{"compound": "amorphous Si3N4 with 4.3×10¹⁴ cm⁻² NH2 and 4.3×10¹⁴ cm⁻² NH", "system": "reaction N-H* + RuCp2 → N-Ru(C5H5)* + CpH (RuCp2 = bis(cyclopentadienyl)ruthenium) at a full inhibitor layer of acetic acid (bound by AcOH + NH2* → C2H3O2* + NH3; 4.3 per nm²), less one molecule per cell,, 1.16 nm² cell, gas at 10 Pa", "method": "transition-state theory on ωB97M-V//r2SCAN+rVV10", "remark": "not checked against measurements; its edge-sharing tetrahedra may be unusually reactive; one patch of a glass that a learned potential made; the slab has a lower form; with estimated vibrations", "Arrhenius activation energy of the reaction from the adsorbed state (250 °C) [eV]": 3.60, "log10 of the rate constant of the reaction from the adsorbed state in s⁻¹ (250 °C)": -22.9, "log10 of the reverse rate constant in s⁻¹ (250 °C)": 5.9, "log10 of the reaction probability per collision (250 °C)": -30.8}
{"compound": "SiOCH model surface of methylated a-SiO2 (2.8 Si-CH3/nm², 1.4 OH/nm²)", "system": "reaction Ru(tmm)(CO)3 → Ru(tmm)(CO)2* + CO (Ru(tmm)(CO)3 = tricarbonyl(trimethylenemethane)ruthenium) at a full inhibitor layer of (dimethylamino)dimethyl(octyl)silane (bound by SiMe2(nOct)(NMe2) + H* → SiC10H23* + C2H7N; 0.7 per nm²), 1.45 nm² cell, gas at 10 Pa", "method": "transition-state theory on rev-vdW-DF2//r2SCAN+rVV10", "remark": "not checked against measurements; one patch of a glass that a learned potential made; the slab may have a lower form; with estimated vibrations", "Arrhenius activation energy of the reaction from the adsorbed state (250 °C) [eV]": 2.01, "log10 of the rate constant of the reaction from the adsorbed state in s⁻¹ (250 °C)": -6.3, "log10 of the reverse rate constant in s⁻¹ (250 °C)": 9.7, "Arrhenius activation energy of desorption of the gaseous product (250 °C) [eV]": 0.16, "log10 of the rate constant of desorption of the gaseous product in s⁻¹ (250 °C)": 12.4, "log10 of the reaction probability per collision (250 °C)": -20.2}
{"compound": "amorphous Al2O3 with 7.2 OH per nm²", "system": "reaction O-H* + SiH3(nBu) → O-SiH2(nBu)* + H2 (SiH3(nBu) = butylsilane), 1.11 nm² cell, gas at 10 Pa", "method": "transition-state theory on optB88-vdW//r2SCAN+rVV10", "remark": "r2SCAN+rVV10 missed its lab check on sticking probabilities; a higher saddle may lie on the way; includes a surface proton's move; one patch of a glass that a learned potential made; the slab has a lower form", "Arrhenius activation energy of the reaction from the adsorbed state (250 °C) [eV]": 0.90, "log10 of the rate constant of the reaction from the adsorbed state in s⁻¹ (250 °C)": 2.3}